Simulation summary

| Crystal | Space group | Case | Theory | Defect formation energy [eV] |
|---|---|---|---|---|
| MgCr5S8 | I-4m2 | neutral Mg interstitial, 28-atom cell, from the pure elements | SevenNet-l3i5 (machine-learned potential) | -0.19 |